First-principles data

Compound  Symmetry  Functional  Volume [A^3/atom]
rhombohedral lead magnesium tin selenide Pb$_3$MgSnSe$_5$  R3m  DFT-r2SCAN  27.3